interstitial H near the HfSiO4/Si(001) interface, 0.1 Å into the Si from interface 1, the upper (001) face of Si against HfSiO4, bonded to 1 O at charge +1, bonded to 1 Si at charge -1
functional: r²SCAN
remark: one site in one model; a metastable level in HSE06; its rebonding leaves an atom further out short of a bond; its depth differs with its charge; the same calculation in HSE06 missed its lab check
Et − Ev (0/-1), Si: 0.03 eV